Computed values

Within HISS, O_i defect in amorphous In-Ga-Zn oxide, cation ratio In:Ga:Zn = 2:1:1 (per-site values, averaged) (remark: a learned potential made the glass; not checked against measurements; it may sooner change its charge at most sites; a lower hop is often missed) is found to have a lowest single-hop barrier (charge -2, the spare oxide ion moves on) of 0.96 eV and a lowest single-hop barrier (charge 0, the O-O bond passes to another pair of O) of 1.71 eV.
Within DFT (r2SCAN), the recoil ejection of SiI from the surface of Si(100)-(2×1), with one H on each dimer atom, then modified (H replaced by I: 1.7 per nm²) (kick along the outward normal to the group SiI as a whole, which has 3 Si-Si bonds to the surface and whose Si lies 2.28 Å below the highest atom, 1.18 nm² cell at 0 K) is found to have a mean length of its Si-Si bonds to the surface (before the kick) of 2.37 Å, a Si-I bond length within the group (before the kick) of 2.48 Å and a total Bader charge of the group (before the kick) of -0.19 e.
A Zn atom (bonded to 4 O; 3.31 Å from the defect) at an O vacancy (charge 0; the missing O was bonded to 1 In and 2 Zn; nearest metals Zn at 1.6 Å, Zn at 1.6 Å, In at 2.1 Å, Zn at 2.8 Å and In at 3.0 Å) in amorphous indium gallium zinc oxide with an atomic ratio of In:Ga:Zn = 1:1:2 was studied in HSE06 on r²SCAN geometries (remark: such values missed their lab check; a learned potential made the glass), where its quadrupole coupling C_Q of ⁶⁷Zn equals -26.9 MHz.
Within DFT (r2SCAN), an O atom (bonded to 1 In and 3 Zn; 2.91 Å from the defect) at interstitial H (charge +1; as a hydroxyl; nearest metals Zn at 2.4 Å, Zn at 2.5 Å, Zn at 2.5 Å, Zn at 2.6 Å and In at 2.7 Å) in non-crystalline In-Zn oxide of metal composition In:Zn = 1:5 (remark: not checked against measurements; a learned potential made the glass; without the cell's charged background, about 0.2 eV higher per unit of positive charge; with the core hole its sign may differ) is found to have an initial-state O 1s binding-energy shift (relative to its element's mean in the defect-free film) of -0.30 eV and an initial-state O 1s binding-energy shift (relative to the same atom without the defect) of 0.09 eV.
An O atom (neighbours Ga at 1.89 Å (which has 4 O), Zn at 2.05 Å (5 O), Ga at 2.08 Å (5 O), In at 2.14 Å (5 O)) in amorphous indium gallium zinc oxide with an atomic ratio of In:Ga:Zn = 3:2:1 (melt-quench model no. 5, without defects, 1 eV smearing, energy calibration from the experimental ZnO peak position) was studied in r²SCAN with a full core hole (remark: not checked against measurements; a learned potential made the glass), where its peak cross-section of the O K-edge absorption (1st of 2 peaks) equals 1.06 Mb and its peak cross-section of the O K-edge absorption (2nd of 2 peaks) equals 1.14 Mb.
gaseous Al(SiMe3)Cl (name: chloro(trimethylsilyl)aluminium) was studied in binary-encounter-Bethe (BEB) theory on G0W0 levels//ωB97X-D3(BJ) (remark: not checked against measurements), where its electron-impact ionization rate coefficient (Maxwellian electrons, kT = 2 eV) equals 1e-15 m³/s, its electron-impact ionization rate coefficient (Maxwellian electrons, kT = 3 eV) equals 6.4e-15 m³/s, its electron-impact ionization rate coefficient (Maxwellian electrons, kT = 5 eV) equals 3.5e-14 m³/s and its electron-impact ionization rate coefficient (Maxwellian electrons, kT = 10 eV) equals 1.6e-13 m³/s.
Within transition-state theory on r²SCAN+rVV10, a single carbon atom on the (100) face of rhodium (remark: this method missed its lab check on barriers; the program warned about an electronic state) is found to have a rate per path of hopping in the easiest direction (25 °C) of 3.5e-12 s⁻¹, a rate per path of hopping in the easiest direction (100 °C) of 2.7e-07 s⁻¹, a rate per path of hopping in the easiest direction (250 °C) of 0.098 s⁻¹ and a rate per path of hopping in the easiest direction (400 °C) of 120 s⁻¹.
Within r²SCAN+rVV10 on rev-vdW-DF2 geometries, an ordered monolayer of the thiol C6H6S (R-SH → RS* + ½ H2, R = phenyl) on bare Ir(111) (3.93 molecules per nm², 2 per cell) (remark: not checked against measurements) is found to have a work function of the uncoated surface of 5.65 eV.